First-principles data

| Crystal | Space group | Case | Functional | Remark | Result | expt. |
|---|---|---|---|---|---|---|
| HfBr₄ | P2/c, no. 13 | - | MACE-MPA-0+D3(BJ) (machine-learned potential) | - | ΔH_f -1.7 eV atom⁻¹ | HfBr4 (Pa-3): formation enthalpy = -767.3 kJ/mol (298.15 K) |
| Ga₃Al₂BP₆ | P3m1, no. 156 | - | DFT (LDA) | - | mean atomic volume 19 Å³ per atom | - |
| Cu₂Al₃ | P3̄m1, no. 164 | -1% axial strain in the [112̄0] direction | TM | - | density of states within about 0.2 eV of the Fermi energy 0.237 states/eV per atom; E(ε) − E(0) 0.079 meV/atom; tension-positive uniaxial stress -1.065 GPa | - |
| Ag₂Al₂Se₃Te | C2, no. 5 | - | AM05 | - | calculated minimum direct band gap 1.134 eV | - |
| CsScSeTe | R3m | - | DFT-r2SCAN | - | m_e* 0.57 m_e | - |
| VCu3 | Pm-3m | - | DFT-PBEsol | - | lowest Γ-point phonon frequency excluding acoustic modes (imaginary reported as negative) 167.6 1/cm | - |
| Cu₂ZnBr₄ | P4̄2m, no. 111 | at p = 1.5 GPa | DFT-PBEsol | - | mean atomic volume 23 Å³ per atom | - |
| HgGa₄P₄Te | R3m, no. 160 | - | DFT-PBEsol | - | density of states within about 0.2 eV of the Fermi energy 0.080 states/eV per atom | - |
| LuScIn₄S₈ | C2/m, no. 12 | (010) plane strained biaxially by -1% | r²SCAN+SOC | - | mean atomic volume 24 Å³ per atom | - |
| SrLi2Al3 | P6/mmm | - | HISS | - | B_0 43 GPa | - |
| MgAuSb | F-43m | - | PET-OMAD-S (machine-learned potential) | - | B_0 70 GPa | - |
| CdCrSn | P4/nmm, no. 129 | - | optB86b-vdW | - | calculated E_g 0.0 eV | - |
| B1 InSe | - | - | DFT-r2SCAN | - | length of lattice vector a 5.863 Å; ρ 6.387 g/cc; avg. NN distance r_NN 2.931 Å; shortest Se nearest-neighbour distance 2.931 Å; longest Se–X distance (X = first-shell neighbor) 2.931 Å | InSe (phase not stated): density = 5.55 g/cm³ |
| In2Al2NP3 | Amm2 | -4.5% biaxial strain in the (001) plane | DFT-r2SCAN | - | longest Al–X distance (X = first-shell neighbor) 1.931 Å; out-of-plane strain normal to (001) 5.009 % | - |
| CsNaO | P4/nmm, no. 129 | - | SevenNet-l3i5+D3(BJ) (machine-learned potential) | - | C11 67.60 GPa; C12 4.21 GPa; C13 14.60 GPa; C33 6.18 GPa; C44 6.54 GPa | - |
| TiNb₂RuN₄ | Pmm2, no. 25 | - | PET-OMAD-S (machine-learned potential) | doubtful: the cell is unstable against strain in DFT | Voigt–Reuss–Hill shear modulus 117.5 GPa; Hill-averaged Young's modulus 306.8 GPa; Poisson's ratio ν_H in the Hill approximation 0.305; polycrystalline longitudinal sound velocity 7.429 km s⁻¹; transverse elastic wave velocity in the polycrystal 3.932 km s⁻¹; Debye temperature (elastic) 594.3 K | - |